MACE-MPA-0 (machine-learned potential) run on orthorhombic Ga [Cmce, orthorhombic], uniaxial [010] strain of -2.4% finished: strain energy per atom = 1.642 meV atom⁻¹, uniaxial tensile stress (negative in compression) = -1.058 GPa
SevenNet-l3i5 (machine-learned potential) run on rhombohedral As2 In4 P1 Sb1 [R3m, rhombohedral], (0001) in-plane biaxial strain of +3% finished: strain energy per atom = 14.15 meV atom⁻¹, direction-averaged in-plane stress σip (positive for tension) = 2.391 GPa
DFT-PBEsol run on triclinic Ge2 O8 Si1 Sn1 [P1, triclinic], (001) in-plane biaxial strain of -2.25% finished: strain energy per atom = 2.836 meV atom⁻¹, direction-averaged in-plane stress σip (positive for tension) = -1.193 GPa
DFT-PBEsol run on tetragonal Ni3Cu3Al2 intermetallic [P-4m2, tetragonal], -1.5% (110) biaxial strain, out-of-plane dimension fixed (remark: doubtful) finished: strain energy per atom = 6.914 meV atom⁻¹